Within r2SCAN meta-GGA, the (110) surface of Cs5KTi2O7 (cesium potassium titanium oxide) (P21) is found to have an E_surf of 0.34 J m⁻².